Simulation summary

Q: What does DFT (r2SCAN) give for tetragonal SnAlPt2Ca (P4/nmm)?
A: The lightness (L*) is 83, the a* value is 1, the CIELAB b* (+ yellow, − blue) is 19 and the C* value in CIELAB color space is 19.

Q: What does DFT (r2SCAN) give for monoclinic SrBiC2O6 (C2/c)?
A: The lightness (L*) is 67, the a* value is -11, the CIELAB b* (+ yellow, − blue) is 37 and the C* value in CIELAB color space is 39.

Q: What does DFT (r2SCAN) give for tetragonal SnMoHf (I4mm)?
A: The lightness (L*) is 79, the a* value is -1, the CIELAB b* (+ yellow, − blue) is 1 and the C* value in CIELAB color space is 1.

Task: estimate the DFT (r2SCAN) result for orthorhombic AlRhTm (Pnma).
Answer: lightness (L*) 77, a* value 3, CIELAB b* (+ yellow, − blue) -4 and C* value in CIELAB color space 5

Q: What does r²SCAN+rVV10 give for hexagonal CaC12 (P6/mmm)?
A: The lightness (L*) is 70, the a* value is 19, the CIELAB b* (+ yellow, − blue) is 39 and the C* value in CIELAB color space is 43.

Q: What does r²SCAN+rVV10 give for β-HgS?
A: The lightness (L*) is 59, the a* value is 1, the CIELAB b* (+ yellow, − blue) is -5 and the C* value in CIELAB color space is 5.

Q: What does DFT (r2SCAN) give for tetragonal Nb2ScSi2 (P4/mbm)?
A: The lightness (L*) is 77, the a* value is -1, the CIELAB b* (+ yellow, − blue) is 1 and the C* value in CIELAB color space is 1.

Task: estimate the DFT (r2SCAN) result for cubic Ir7Zr (Fm-3m).
Answer: lightness (L*) 86, a* value -2, CIELAB b* (+ yellow, − blue) 6 and C* value in CIELAB color space 7

Task: estimate the DFT (r2SCAN) result for Tb2Pd2Sn (P4/mbm).
Answer: lightness (L*) 75, a* value 2, CIELAB b* (+ yellow, − blue) 0.00 and C* value in CIELAB color space 2

Task: estimate the DFT (r2SCAN) result for orthorhombic IrNi3Hf4 (Pmm2).
Answer: lightness (L*) 78, a* value 1, CIELAB b* (+ yellow, − blue) 5 and C* value in CIELAB color space 5

Q: What does DFT (r2SCAN) give for orthorhombic Rh3La4Si (Pmm2)?
A: The lightness (L*) is 79, the a* value is 1, the CIELAB b* (+ yellow, − blue) is 2 and the C* value in CIELAB color space is 3.

Q: What does DFT (r2SCAN) give for orthorhombic Co6ZrGe6 (Immm)?
A: The lightness (L*) is 73, the a* value is 0.00, the CIELAB b* (+ yellow, − blue) is -2 and the C* value in CIELAB color space is 2.

Task: estimate the DFT (r2SCAN) result for orthorhombic Au6CuPd5 (Immm).
Answer: lightness (L*) 80, a* value 2, CIELAB b* (+ yellow, − blue) 4 and C* value in CIELAB color space 5

Q: What does DFT (r2SCAN) give for Hf4CuGa3 (Pmm2)?
A: The lightness (L*) is 72, the a* value is 5, the CIELAB b* (+ yellow, − blue) is 11 and the C* value in CIELAB color space is 12.

Task: estimate the DFT (r2SCAN) result for orthorhombic ZnAuNbTa (Cmm2).
Answer: lightness (L*) 81, a* value 0.00, CIELAB b* (+ yellow, − blue) 6 and C* value in CIELAB color space 6

Q: What does DFT (r2SCAN) give for orthorhombic ZnCu (Pnma)?
A: The lightness (L*) is 91, the a* value is -2, the CIELAB b* (+ yellow, − blue) is 31 and the C* value in CIELAB color space is 31.

Q: What does DFT (r2SCAN) give for Y2Rh3Ga (R-3m)?
A: The lightness (L*) is 81, the a* value is 0.00, the CIELAB b* (+ yellow, − blue) is -2 and the C* value in CIELAB color space is 2.

Q: What does DFT (r2SCAN) give for tetragonal Rh4MgLa2Ge3 (P-4m2)?
A: The lightness (L*) is 76, the a* value is -5, the CIELAB b* (+ yellow, − blue) is 1 and the C* value in CIELAB color space is 5.

Q: What does r²SCAN+rVV10 give for tetragonal Bi3Ca7N2 (I4/mmm)?
A: The lightness (L*) is 56, the a* value is -1, the CIELAB b* (+ yellow, − blue) is -11 and the C* value in CIELAB color space is 11.

Task: estimate the DFT (r2SCAN) result for monoclinic SnAuP2 (C2/m).
Answer: lightness (L*) 75, a* value -1, CIELAB b* (+ yellow, − blue) 1 and C* value in CIELAB color space 1

Q: What does DFT (r2SCAN) give for tetragonal PdNi2Mo (P4/mmm)?
A: The lightness (L*) is 84, the a* value is 0.00, the CIELAB b* (+ yellow, − blue) is -1 and the C* value in CIELAB color space is 1.

Q: What does DFT (r2SCAN) give for orthorhombic InZn6Mg6 (Immm)?
A: The lightness (L*) is 95, the a* value is 0.00, the CIELAB b* (+ yellow, − blue) is 0.00 and the C* value in CIELAB color space is 0.00.

Task: estimate the DFT (r2SCAN) result for monoclinic In2PdSr2 (C2/m).
Answer: lightness (L*) 82, a* value 0.00, CIELAB b* (+ yellow, − blue) 8 and C* value in CIELAB color space 8

Q: What does DFT (r2SCAN) give for monoclinic PdNi4Se8 (C2/m)?
A: The lightness (L*) is 81, the a* value is 1, the CIELAB b* (+ yellow, − blue) is 5 and the C* value in CIELAB color space is 5.

Task: estimate the r²SCAN+rVV10 result for tetragonal Bi4ZnLa2 (P-4m2).
Answer: lightness (L*) 74, a* value 0.00, CIELAB b* (+ yellow, − blue) -3 and C* value in CIELAB color space 3

Q: What does DFT (r2SCAN) give for Ni12As5 (I4/m)?
A: The lightness (L*) is 76, the a* value is 1, the CIELAB b* (+ yellow, − blue) is 9 and the C* value in CIELAB color space is 9.

Task: estimate the DFT (r2SCAN) result for tetragonal Sn4CuPt3Ca2 (P-4m2).
Answer: lightness (L*) 81, a* value -1, CIELAB b* (+ yellow, − blue) 13 and C* value in CIELAB color space 13

Task: estimate the DFT (r2SCAN) result for ScNi2Al4 (Pnma).
Answer: lightness (L*) 74, a* value 1, CIELAB b* (+ yellow, − blue) -3 and C* value in CIELAB color space 3

Task: estimate the DFT (r2SCAN) result for orthorhombic Al2GaPd5 (Pbam).
Answer: lightness (L*) 81, a* value 0.00, CIELAB b* (+ yellow, − blue) 5 and C* value in CIELAB color space 5

Q: What does DFT (r2SCAN) give for La4CuAl (P21/m)?
A: The lightness (L*) is 85, the a* value is -2, the CIELAB b* (+ yellow, − blue) is 5 and the C* value in CIELAB color space is 6.

Q: What does DFT (r2SCAN) give for tetragonal Au2Pd5Y (I4/mmm)?
A: The lightness (L*) is 79, the a* value is 2, the CIELAB b* (+ yellow, − blue) is 3 and the C* value in CIELAB color space is 4.

Q: What does DFT (r2SCAN) give for trigonal AlMnVC (P-3m1)?
A: The lightness (L*) is 75, the a* value is 1, the CIELAB b* (+ yellow, − blue) is 0.00 and the C* value in CIELAB color space is 1.